Calculated properties

compound, symmetry, functional, mean on site force constant (Ca) [N/m], mean on site force constant (Rh) [N/m]
RhCa2, #225, DFT-r2SCAN, 54, 53